amorphous 2:1:3 indium-gallium-zinc oxide, Zn atom (with a share of the trapped electrons; neighbours O at 1.98, 2.02 and 2.11 Å; nearest metal In at 2.62 Å; 1.27 Å from the defect) at an O vacancy (charge 0; the missing O was bonded to 2 In and 1 Zn; nearest metals Zn at 1.3 Å, In at 2.1 Å, In at 2.2 Å, Ga at 2.9 Å and Ga at 3.0 Å) | r2SCAN (remark: a learned potential made the glass) | defect-induced increase in the s-electron population of the atom's sphere 0.08
amorphous In-Ga-Zn oxide (In:Ga:Zn = 4:1:1), In atom (with a share of the trapped electrons; neighbours O at 2.11, 2.18 and 2.20 Å; nearest metal In at 2.77 Å; 2.84 Å from the defect) at interstitial H (charge -1; as a hydroxyl; nearest metals Ga at 2.5 Å, Ga at 2.5 Å, In at 2.6 Å, In at 2.7 Å and In at 2.8 Å) | r2SCAN (remark: a learned potential made the glass; the structure isn't a minimum in HSE06; metals trap two of the electrons, and in HSE06 such forms are almost never as stable as charge +1) | defect-induced increase in the s-electron population of the atom's sphere 0.19
amorphous In-Ga oxide (In:Ga = 1:1), In atom (with a share of the trapped electrons; neighbours O at 2.13, 2.19 and 2.28 Å; nearest metal Ga at 3.42 Å; 2.4 Å from the defect) at interstitial H (charge -1; as a hydroxyl; nearest metals In at 2.4 Å, Ga at 2.4 Å, Ga at 2.5 Å, Ga at 2.8 Å and Ga at 3.1 Å) | r2SCAN (remark: a learned potential made the glass; it may ionize in a larger cell; metals trap two of the electrons, and in HSE06 such forms are almost never as stable as charge +1) | defect-induced increase in the s-electron population of the atom's sphere 0.29
amorphous InGaZnO4, Ga atom (with a share of the trapped electrons; neighbours O at 1.85, 1.87 and 1.91 Å; nearest metal In at 2.68 Å; 3.06 Å from the defect) at an O vacancy holding one H (charge -1; as H on metal; the missing O was bonded to 1 In, 2 Ga and 1 Zn; nearest metals Zn at 1.9 Å, Ga at 1.9 Å, In at 2.5 Å, Ga at 2.9 Å and Ga at 3.1 Å) | r2SCAN (remark: a learned potential made the glass; it may ionize in a larger cell; metals trap two of the electrons, and in HSE06 such forms are almost never as stable as charge +1; includes a lasting rearrangement of the glass) | defect-induced increase in the s-electron population of the atom's sphere 0.08
gallium zinc oxide (amorphous, 1 Ga per 2 Zn), Zn atom (with a share of the trapped electrons; neighbours O at 1.97, 2.05 and 2.22 Å; nearest metal Zn at 2.34 Å; 2.39 Å from the defect) at interstitial H (charge -1; as a hydroxyl; nearest metals Zn at 2.2 Å, Zn at 2.4 Å, Zn at 2.4 Å, Zn at 2.4 Å and Zn at 2.7 Å) | r2SCAN (remark: a learned potential made the glass; metals trap two of the electrons, and in HSE06 such forms are almost never as stable as charge +1; includes a lasting rearrangement of the glass) | defect-induced increase in the s-electron population of the atom's sphere 0.10
amorphous 1:3:6 indium-gallium-zinc oxide, Zn atom (with a share of the trapped electrons; neighbours O at 2.00, 2.04 and 2.09 Å; nearest metal Ga at 2.37 Å; 5.36 Å from the defect) at an O vacancy holding one H (charge -1; as H on metal; the missing O was bonded to 2 Ga and 2 Zn; nearest metals Zn at 1.8 Å, Zn at 2.2 Å, Ga at 2.7 Å, Ga at 3.1 Å and Ga at 3.4 Å) | r2SCAN (remark: a learned potential made the glass; it may ionize in a larger cell; metals trap two of the electrons, and in HSE06 such forms are almost never as stable as charge +1) | defect-induced increase in the s-electron population of the atom's sphere 0.10
amorphous 2:1:1 indium-gallium-zinc oxide, In atom (with a share of the trapped electrons; neighbours O at 2.06, 2.14 and 2.16 Å; nearest metal Ga at 2.66 Å; 1.77 Å from the defect) at an O vacancy with one H 2.3 Å away (charge -1; as H on metal; the missing O was bonded to 1 In, 1 Ga and 1 Zn; the metals nearest to the vacant site are Ga at 1.6 Å, In at 1.8 Å, Zn at 2.6 Å, Zn at 2.9 Å and Ga at 3.4 Å) | r2SCAN (remark: a learned potential made the glass; metals trap two of the electrons, and in HSE06 such forms are almost never as stable as charge +1) | defect-induced increase in the s-electron population of the atom's sphere 0.08
indium zinc oxide (amorphous, 1 In per 2 Zn), Zn atom (with a share of the trapped electrons; neighbours O at 1.90, 1.94 and 1.99 Å; nearest metal In at 2.54 Å; 2.31 Å from the defect) at interstitial H (charge -1; as a hydroxyl; nearest metals Zn at 2.3 Å, Zn at 2.5 Å, In at 2.6 Å, In at 2.6 Å and In at 2.8 Å) | r2SCAN (remark: a learned potential made the glass; it may ionize in a larger cell; metals trap two of the electrons, and in HSE06 such forms are almost never as stable as charge +1; includes a lasting rearrangement of the glass) | defect-induced increase in the s-electron population of the atom's sphere 0.10
amorphous 3:2:1 indium-gallium-zinc oxide, In atom (with a share of the trapped electrons; neighbours O at 2.21, 2.29, 2.35, 2.39 and 2.44 Å; nearest metal In at 3.02 Å; 3.25 Å from the defect) at an O vacancy holding one H (charge -1; as H on metal; the missing O was bonded to 2 In, 1 Ga and 1 Zn; nearest metals Zn at 1.8 Å, Ga at 2.0 Å, In at 2.2 Å, In at 2.6 Å and In at 3.3 Å) | r2SCAN (remark: a learned potential made the glass; it may ionize in a larger cell; metals trap two of the electrons, and in HSE06 such forms are almost never as stable as charge +1; includes a lasting rearrangement of the glass) | defect-induced increase in the s-electron population of the atom's sphere 0.15
indium zinc oxide (amorphous, 2 In per 1 Zn), In atom (with a share of the trapped electrons; neighbours O at 2.17, 2.22, 2.22, 2.25 and 2.64 Å; nearest metal In at 2.83 Å; 5.46 Å from the defect) at interstitial H (charge -1; as a hydroxyl; nearest metals Zn at 2.4 Å, In at 2.6 Å, In at 2.7 Å, Zn at 2.8 Å and In at 2.9 Å) | r2SCAN (remark: a learned potential made the glass; it may ionize in a larger cell; metals trap two of the electrons, and in HSE06 such forms are almost never as stable as charge +1; includes a lasting rearrangement of the glass) | defect-induced increase in the s-electron population of the atom's sphere 0.09
non-crystalline In2O3, In atom (with a share of the trapped electrons; neighbours O at 2.06, 2.14, 2.15, 2.24 and 2.28 Å; nearest metal In at 3.04 Å; 2.02 Å from the defect) at an O vacancy (charge 0; the missing O was bonded to 4 In; nearest metals In at 1.9 Å, In at 2.0 Å, In at 2.4 Å, In at 2.5 Å and In at 3.6 Å) | r2SCAN (remark: a learned potential made the glass; it may ionize in a larger cell) | defect-induced increase in the s-electron population of the atom's sphere 0.04
amorphous 2:1:2 indium-gallium-zinc oxide, Zn atom (with a share of the trapped electrons; neighbours O at 1.94, 1.99 and 2.09 Å; nearest metal Ga at 2.45 Å; 1.84 Å from the defect) at an O vacancy (charge 0; the missing O was bonded to 1 In, 1 Ga and 1 Zn; nearest metals Ga at 1.7 Å, Zn at 1.8 Å, Zn at 2.6 Å, In at 2.9 Å and Ga at 3.7 Å) | r2SCAN (remark: a learned potential made the glass) | defect-induced increase in the s-electron population of the atom's sphere 0.07
amorphous In-Ga-Zn oxide (In:Ga:Zn = 1:4:1), Ga atom (with a share of the trapped electrons; neighbours O at 1.91, 1.93, 1.93 and 2.32 Å; nearest metal Ga at 2.59 Å; 1.78 Å from the defect) at an O vacancy (charge 0; the missing O was bonded to 3 Ga and 1 Zn; nearest metals Ga at 1.4 Å, Ga at 1.8 Å, Ga at 2.4 Å, Zn at 2.5 Å and Ga at 3.7 Å) | r2SCAN (remark: a learned potential made the glass) | defect-induced increase in the s-electron population of the atom's sphere 0.08
gallium zinc oxide (amorphous, 1 Ga per 1 Zn), Ga atom (with a share of the trapped electrons; neighbours O at 1.87, 1.88 and 1.98 Å; nearest metal Ga at 2.54 Å; 2.83 Å from the defect) at interstitial H (charge -1; as a hydroxyl; nearest metals Ga at 2.4 Å, Ga at 2.6 Å, Zn at 2.7 Å, Ga at 2.8 Å and Ga at 2.8 Å) | r2SCAN (remark: a learned potential made the glass; metals trap two of the electrons) | defect-induced increase in the s-electron population of the atom's sphere 0.10
amorphous In-Ga-Zn oxide (In:Ga:Zn = 1:1:4), Zn atom (with a share of the trapped electrons; neighbours O at 2.04, 2.07 and 2.11 Å; nearest metal Zn at 2.67 Å; 1.57 Å from the defect) at an O vacancy with one H 3.4 Å away (charge -1; as H on metal; the missing O was bonded to 1 Ga and 2 Zn; the metals nearest to the vacant site are Zn at 1.6 Å, Zn at 1.7 Å, Zn at 2.1 Å, Zn at 2.2 Å and Zn at 3.3 Å) | r2SCAN (remark: a learned potential made the glass; it may ionize in a larger cell; metals trap two of the electrons, and in HSE06 such forms are almost never as stable as charge +1; includes a lasting rearrangement of the glass) | defect-induced increase in the s-electron population of the atom's sphere 0.07
amorphous 2:3:1 indium-gallium-zinc oxide, In atom (with a share of the trapped electrons; neighbours O at 2.17, 2.20 and 2.29 Å; nearest metal In at 2.92 Å; 4.08 Å from the defect) at an O vacancy holding one H (charge -1; as H on metal; the missing O was bonded to 2 In and 2 Ga; nearest metals Ga at 1.8 Å, In at 2.4 Å, Ga at 2.5 Å, In at 3.1 Å and In at 3.3 Å) | r2SCAN (remark: a learned potential made the glass; it may ionize in a larger cell; metals trap two of the electrons, and in HSE06 such forms are almost never as stable as charge +1) | defect-induced increase in the s-electron population of the atom's sphere 0.29
amorphous Ga-Zn oxide (Ga:Zn = 5:1), Ga atom (with a share of the trapped electrons; neighbours O at 1.83, 1.88 and 1.93 Å; nearest metal Ga at 2.45 Å; 1.48 Å from the defect) at an O vacancy with one H 2.1 Å away (charge -1; as H on metal; the missing O was bonded to 3 Ga; the metals nearest to the vacant site are Ga at 1.5 Å, Ga at 1.6 Å, Ga at 2.1 Å, Ga at 3.2 Å and Zn at 3.3 Å) | r2SCAN (remark: a learned potential made the glass; metals trap two of the electrons) | defect-induced increase in the s-electron population of the atom's sphere 0.08
amorphous In-Ga oxide (In:Ga = 2:1), In atom (with a share of the trapped electrons; neighbours O at 2.15, 2.21, 2.34 and 2.45 Å; nearest metal Ga at 3.07 Å; 3.48 Å from the defect) at an O vacancy holding one H (charge -1; as H on metal; the missing O was bonded to 2 In and 1 Ga; nearest metals Ga at 1.8 Å, In at 2.0 Å, In at 2.4 Å, In at 3.4 Å and In at 3.5 Å) | r2SCAN (remark: a learned potential made the glass; it may ionize in a larger cell; metals trap two of the electrons, and in HSE06 such forms are almost never as stable as charge +1; includes a lasting rearrangement of the glass) | defect-induced increase in the s-electron population of the atom's sphere 0.22